When the (10$\bar{1}$0) intermetallic MoAl$_5$ surface in P6$_3$22 (t$_{film}$ = 8.5 Å) is calculated with LDA, the electronic density of states near the Fermi level (within about 0.2 eV) is 0.510 states/eV per atom.